Calculations on the band of the Si-H stretch of SiH bonded to three Si (2 modes per cell) at the reacting site after the step N-H* + MoO2Cl2 → N-MoO2Cl* + HCl on Si(100)-(2×1) with 0.5 ML NH2 and 0.5 ML H (one of each on every dimer, NH2 all on one side of the row) (1.2 nm² surface cell) with rev-vdW-DF2 (remark: the product may have lower forms) yield an intensity-weighted average harmonic wavenumber of 2087 cm-1.
Calculations on an In atom (bonded to 5 O; to 6 O without the defect; 2.32 Å from the defect) at an O vacancy holding one H (charge +1; as H on metal; the missing O was bonded to 4 In; nearest metals In at 2.2 Å, In at 2.2 Å, In at 2.3 Å, In at 2.3 Å and In at 3.4 Å) in non-crystalline In–Ga–Zn oxide with [In]:[Ga]:[Zn] = 10:1:1 with DFT (r2SCAN) (remark: not checked against measurements; a learned potential made the glass; without the cell's charged background, about 0.2 eV higher per unit of positive charge; with the core hole its sign may differ) yield an In 1s BE shift (initial state only) vs. mean In BE of the defect-free film of 0.29 eV and an In 1s BE shift (initial state only, same atom, defective minus pristine) of 0.36 eV.
Calculations on an S atom (in C4H9S; bonded to C, and to 3 Rh of the surface) of reacted BuSH (split into C4H9S (on Rh) and H (on Rh)) on adsorbate-free Rh(111) (surface concentration Γ = 1.01 nm⁻²) with RPBE ΔSCF on r²SCAN+rVV10 geometries (remark: not checked against measurements; other products may be lower) yield a core-level S 2p3/2 binding-energy shift (relative to S bonded to H and C in gaseous BuSH, after adding the adsorbate-free surface's work function) of -1.17 eV.
Calculations on an isolated pair of neutral Rh atoms (lowest electronic state found, relative to the separate atoms) with scalar-relativistic PBE0 (remark: not checked against measurements) yield an E_int at R = 0.35 Å of 8099.8 eV, an E_int at R = 0.4 Å of 5550.5 eV, an E_int at R = 0.45 Å of 3942.6 eV, an E_int at R = 0.5 Å of 2898.5 eV, an E_int at R = 0.6 Å of 1652.4 eV and an E_int at R = 0.7 Å of 958.1 eV.
Calculations on a parallel bilayer of InSe with its upper layer shifted 1/6 of the cell's long diagonal from AbbA AbbA stacking (at -1% biaxial strain, sites lettered from the bottom, anions in capitals, AbbA BccB is at 1/3) with r²SCAN+rVV10 (remark: not checked against measurements) yield an energy referenced to the AbbA BccB configuration of 51.79 meV per unit cell, an interlayer separation measured between the facing planes of atoms of 3.559 Å and an electrostatic potential jump from the vacuum below to the vacuum above of -0.1 mV.
With PBE0-D3(BJ)//ωB97X-D3(BJ), we obtain for the gas-phase electron-impact dissociative ionization e + SnH2Br2 → SnHBr2⁺ + H + 2e (remark: not checked against measurements) a thermochemical threshold at 0 K of 10.81 eV.
With DFT (r2SCAN), we obtain for a Ga atom (bonded to 5 O; 3.76 Å from the defect) at interstitial H (charge +1; as a hydroxyl; nearest metals Zn at 2.5 Å, Zn at 2.5 Å, Zn at 2.7 Å, Zn at 2.9 Å and Zn at 3.2 Å) in a-GaZnO (Ga:Zn = 1:2) (remark: such values missed their lab check; a learned potential made the glass; includes a lasting rearrangement of the glass) a ⁷¹Ga quadrupole coupling constant (C_Q) of -10.6 MHz and an asymmetry parameter of the nuclear quadrupole interaction of 0.43.
With a mean-field microkinetic model on optB88-vdW//rev-vdW-DF2 (worse than guessing on published processes), we obtain for thermal ALD of Ru on Ru(0001) from Ru(Me-amd)2(CO)2, then HCOOH (doses: 10 Pa for 2 s then 100 Pa for 10 s, with 5 s purges, Me-amd: N,N'-dimethylacetamidinate) (remark: this model missed its lab check; the model has no sink for the precursor's carbon, so any that stays limits growth; self-limited growth) a net GPC (Ru, 400 °C) of 2.9 atoms/nm².
With ωB97M-V//ωB97X-D3(BJ), we obtain for the gas-phase dissociation MoCpMe(CO)⁻ → MoCpMe⁻ + CO (remark: not checked against measurements) a D(0 K) of 2.14 eV.
Calculations on brittle cleavage parallel to the (111) crystallographic plane of zirconium monocarbide [Fm-3m] (fracture surfaces ending in Zr and C layers respectively, originally 1.36 Å apart) with DFT (r2SCAN) (remark: the electronic state may change as the cut opens; r2SCAN probably overstates the clean faces' magnetism) yield a cohesive stress at a rigid separation of 0.15 Å of 28.2 GPa, a cohesive stress at a rigid separation of 0.3 Å of 47.8 GPa, a cohesive stress at a rigid separation of 0.45 Å of 59.8 GPa, a cohesive stress at a rigid separation of 0.6 Å of 65.5 GPa, a cohesive stress at a rigid separation of 0.73 Å of 66.9 GPa and a cohesive stress at a rigid separation of 0.8 Å of 66.5 GPa.
With binary-encounter-Bethe (BEB) theory on Hartree-Fock orbitals with an ωB97M-V threshold, we obtain for gaseous LaS (name: lanthanum monosulfide) (remark: not checked against measurements; Hartree-Fock's electronic state may differ from DFT's) a total electron-impact ionization cross section at 8 eV of 1.54 Å², a total electron-impact ionization cross section at 10 eV of 3.37 Å², a total electron-impact ionization cross section at 12 eV of 5.44 Å², a total electron-impact ionization cross section at 15 eV of 7.75 Å², a total electron-impact ionization cross section at 20 eV of 10.0 Å² and a total electron-impact ionization cross section at 30 eV of 12.0 Å².
Calculations on SrPtGe [P213] (r2SCAN structure) with LAK + Boltzmann transport with a constant mean free path (remark: the same calculation in r2SCAN missed its lab check) yield a Hall carrier concentration nH at 295 K (from the magnitude of the mean RH) of 0.539 ×10²² cm⁻³ and a ratio of Hall mobility to mean free path (in nm) at 295 K of 2.78 cm2/V·s.
With CCSD(T)//ωB97X-D3(BJ), we obtain for the homogeneous gas reaction AlCl3 + H → AlCl2 + HCl (abstraction by H) (remark: the same calculation in ωB97M-V missed its lab check on activation energies) a Δ‡H at 298 K (doublet PES, referenced to separated reactants) of 62.7 kJ mol⁻¹.
Calculations on nitrogen substituting for oxygen at the 180-degree domain wall on (100) in tetragonal PbTiO3 (a and b fixed to the SrTiO3 lattice, q = -1, defect site (0.5, 0, 0.5) in the paraelectric reference cell, 65 Å² of wall per defect, wall kept planar as it moves) with LDA on r²SCAN+rVV10 geometries (remark: not checked against measurements; uncorrected for its images' field, which can attract the wall; may not be converged with the cell's length) yield a barrier to the wall stepping through the defect in the more favorable direction of 0.378 eV, a harder-direction activation barrier for a domain-wall step across the defect of 0.379 eV, an overall energy barrier for the domain wall to pass the defect, easier direction of 0.406 eV and a maximum cumulative energy rise as the domain wall passes the defect, harder direction of 0.408 eV.
With DFT (r2SCAN), we obtain for an H atom (of a hydroxyl; nearest O at 0.969 and 2.43 Å; its O has In at 2.13 Å (which has 5 O), In at 2.27 Å (6 O)) at interstitial H (charge -1; as a hydroxyl; nearest metals In at 2.6 Å, In at 2.7 Å, Zn at 2.8 Å, Ga at 2.8 Å and Zn at 3.2 Å) in amorphous In-Ga-Zn oxide (In:Ga:Zn = 2:1:1) (remark: such values missed their lab check, which had only other elements; a learned potential made the glass; it may ionize in a larger cell; metals trap two of the electrons, and in HSE06 such forms are almost never as stable as charge +1) a C_Q(²H) of 0.295 MHz and an asymmetry parameter of the nuclear quadrupole interaction of 0.07.
With PBEsol ΔSCF on HSE06 geometries, we obtain for an O atom (bonded to 2 Si at 1.61 to 1.62 Å with an angle of 153°; 2.5 Å from the defect's centre; 4.9 Å into the amorphous SiO2 from the interface) at an O vacancy (charge 0; 5.5 Å into the amorphous SiO2 from the interface) in a stack of SiO2-covered Si(110) (remark: atoms' shifts narrowly missed their lab check; one small model of the interface) an oxygen 1s binding energy minus its average over the interior of the amorphous SiO2 lacking the defect of -0.10 eV, an O 1s core-level shift in the initial-state approximation, relative to the average for atoms inside the amorphous SiO2 in the absence of the defect of 0.08 eV and a total minus initial-state O 1s BE shift, both measured from the mean line inside the amorphous SiO2 with the defect absent of -0.18 eV.